When a C atom (bonded to 3 H and C; one of 3 alike) of intact adsorbed AlEt3 on amorphous InGaZnO4 with 6.9 OH per nm² (coverage 0.86 per nm²) is calculated with PBEsol ΔSCF on r2SCAN+rVV10 geometries (remark: not checked against measurements; one small patch, and a learned potential made the glass; the surface is metastable, as it has a lower form; at best metastable, as a reacted form is lower), the C 1s binding energy shift relative to C bonded to 3 H and C in gas-phase AlEt3 is -1.36 eV.

When the PBr⁻ + Br dissociation channel of electron attachment to an isolated PBr<sub>2</sub> molecule is calculated with PBE0-D3(BJ)//ωB97X-D3(BJ) (remark: not checked against measurements), the thermochemical threshold at 0 K is 1.55 eV.

We ran r2SCAN+rVV10 on the reaction Si-Si + HF → Si-F + H-Si of one molecule with one Si-Si bond in hydrogenated silicon-rich silicon nitride (SRN, a-SiN:H, H atomic fraction 13%) represented by Si<sub>52</sub>N<sub>56</sub>H<sub>16</sub> (one representative reaction site, Si(a)–Si(b) = 2.41 Å, attacked Si(a) bonded to 1 H, 2 N, 1 Si, leaving Si(b) bonded to 3 N, 1 Si, ∠Si(a)–Si(b)–X = 107°, 110°, 111°) (remark: the glass is a bond-switching model) and found that its ZPE(pre-reaction complex) − ZPE(free molecule) − ZPE(empty glass) is 0.05 eV and its ZPE correction to the reaction energy (from the gas-phase molecule and pristine glass) is 0.08 eV.

We ran r2SCAN+rVV10 on SiH<sub>2</sub>I<sub>2</sub> on an otherwise clean Mo(110) surface (coverage 0.89 per nm², reacted: split into Si (on Mo), 2 × H (on Mo) and 2 × I (on Mo), 2 Si-H and 2 I-Si bonds opened) and found that its change in nonlocal dispersion energy on adsorption is -0.74 eV.

We ran r2SCAN-D4/SMD//B3LYP-D4 on the aqueous cleavage of the Si-O bond of Si(OH)F2-OSiH3 (a cluster model of SiO2) by two HF (3 further explicit waters, etchant at 1 mol/L, its parts already together, associative path) (remark: this method missed its lab check; a structure keeps a stray imaginary mode) and found that its free energy of adduct intermediate IM3 with respect to the isolated reactants at 25 °C is 6.8 kJ/mol.

When Au_ad on free-standing ML 2H-MoSe<sub>2</sub> is calculated with DFT-HSE06 (remark: such sites, shapes and spins missed their lab check), the N_↑ − N_↓ (q = +1) is 0.0 μ_B, the separation between the Au atom and its closest neighbour, Se, for q = +1 is 2.71 Å, the vertical height of Au above the outermost atomic layer of the monolayer, charge state +1 is 1.95 Å, the Bader charge on Au (q = +1) is 0.26 e, the N_↑ − N_↓ (q = 0) is 1 μ_B and the separation between the Au atom and its closest neighbour, Se, for q = 0 is 2.88 Å.

We ran r2SCAN+rVV10 on the reaction Ru(EtCp)2 → C14H17Ru* + H* (by C-H scission; Ru(EtCp)2 = bis(ethylcyclopentadienyl)ruthenium) at a full inhibitor layer of benzotriazole (bound by benzotriazole → C6H4N3* + ½ H2; 4.7 per nm²), less one molecule per cell, on Cu(111) (clean surface) (cell footprint 1.48 nm²) (remark: the inhibitors move aside, over an unknown barrier) and found that its Bader net atomic charge of the reacting Cu at the saddle point is 0.19 e, its Bader net atomic charge of the reacting C at the saddle point is -0.16 e and its Bader net atomic charge of the reacting H at the saddle point is -0.12 e.

We ran LAK ΔSCF on r2SCAN geometries on a Mo atom (bonded to 1 O at 2.14 Å, 8 Mo at 2.64 to 3.17 Å and 1 Nb at 3.13 Å; bonded to the added Nb; in the electrode's outer plane) at Nb on Al's site (2.1 Å into the amorphous Al2O3 from the electrode's outer plane) in a stack of Mo(110)/amorphous Al<sub>2</sub>O<sub>3</sub>/Mo(110) with an excess of 6.2 O atoms nm⁻² (remark: atoms' shifts narrowly missed their lab check; one small model of the interface; the stack has a lower, rebuilt form) and found that its E<sub>B</sub>(Mo 3d, with defect) − E<sub>B</sub>(Mo 3d, same atom without defect) is -0.11 eV.

We ran DFT-r2SCAN on a Zn atom (bonded to 4 O; 3.82 Å from the defect) at interstitial H (charge -1; as a hydroxyl; nearest metals Zn at 2.5 Å, Zn at 2.6 Å, Zn at 2.7 Å, Zn at 3.0 Å and Zn at 3.0 Å) in amorphous gallium-zinc oxide (1:5 Ga:Zn) (remark: such values missed their lab check; a learned potential made the glass; it may ionize in a larger cell; metals trap two of the electrons, and in HSE06 such forms are almost never as stable as charge +1) and found that its ⁶⁷Zn NMR quadrupolar coupling parameter C_Q is 29.5 MHz and its asymmetry parameter η of the electric field gradient tensor is 0.34.

We ran DFT-PBEsol on N-substituted SrHfO<sub>3</sub> perovskite (2 N replacing O, 1 O vacancy, 8-f.u. cell) (most stable configuration found, fully relaxed, P1 symmetry, pseudocubic a ≤ b ≤ c) (remark: not checked against measurements) and found that its cell length a is 4.064 Å, its length of lattice vector b is 4.080 Å, its c is 4.099 Å, its formula-unit volume is 67.96 Å^3, its mean bridging-anion bond angle between neighbouring octahedra is 157.6 degrees and its maximum deviation of the cell angles from 90° is 0.3 degrees.

When an O atom (bonded to 1 Ga and 2 Zn; 2.85 Å from the defect) at an O vacancy (charge +2; the missing O was bonded to 4 Zn; nearest metals Zn at 2.2 Å, Zn at 2.6 Å, Zn at 3.0 Å, Ga at 3.1 Å and Zn at 3.2 Å) in amorphous gallium-zinc oxide (1:2 Ga:Zn) is calculated with HSE06 on r2SCAN geometries (remark: such values missed their lab check; a learned potential made the glass), the ¹⁷O QCC (C_Q) is 5.35 MHz.

When the elementary step AlH<sub>3</sub>Br* + TaBr<sub>4</sub>* → TaHBr<sub>4</sub>* + AlH<sub>2</sub>Br* on Al-terminated Al<sub>3</sub>Ta(110) is calculated with optB88-vdW//rev-vdW-DF2 (remark: this method puts whole depositions too far uphill), the reaction energy for separately adsorbed reactants and products is 0.09 eV.

We ran optB88-vdW//rev-vdW-DF2 on CCHCH(O)CHCC/Ru(10-11) (remark: the same calculation in rev-vdW-DF2 missed its lab check) and found that its E<sub>f</sub> [CH<sub>4</sub>(g)/H<sub>2</sub>O(g)/H<sub>2</sub>(g) reference] is 5.70 eV.

We ran scalar-relativistic r2SCAN on a free pair of neutral calcium and indium atoms (for the lowest-energy unrestricted determinant found) and found that its ⟨S²⟩(R = 1.2 Å) is 3.77, its ⟨S²⟩(R = 1.3 Å) is 0.76, its ⟨S²⟩(R = 1.4 Å) is 0.76, its ⟨S²⟩(R = 1.5 Å) is 3.75, its ⟨S²⟩(R = 1.6 Å) is 3.75 and its ⟨S²⟩(R = 1.8 Å) is 3.75.

When Co at the Hf position in monoclinic HfO<sub>2</sub> (charge 0, spin 5/2, about C1 symmetry, nucleus: O with 1 Co at 2.13 Å and 2 Hf at 2.22 to 2.25 Å, 2.13 Å from the atom with the most spin) is calculated with r2SCAN on HSE06 geometries (remark: a lower, rearranged state exists; in a test radical the isotropic part was over 25% off the all-electron value), the isotropic ¹⁷O hyperfine constant A<sub>iso</sub> is -27.6 MHz and the anisotropic ¹⁷O hyperfine coupling constant b (A∥ = a + 2b) is -20.1 MHz.

We ran scalar-relativistic LDA on a free pair of neutral nitrogen and molybdenum atoms (pair energy minus the sum of the isolated-atom energies, lowest state found) (remark: not checked against measurements) and found that its E<sub>int</sub> at R = 0.45 Å is 817.9 eV, its E<sub>int</sub> at R = 0.5 Å is 606.3 eV, its E<sub>int</sub> at R = 0.6 Å is 344.5 eV, its E<sub>int</sub> at R = 0.7 Å is 195.4 eV, its E<sub>int</sub> at R = 0.8 Å is 107.6 eV and its E<sub>int</sub> at R = 0.9 Å is 57.66 eV.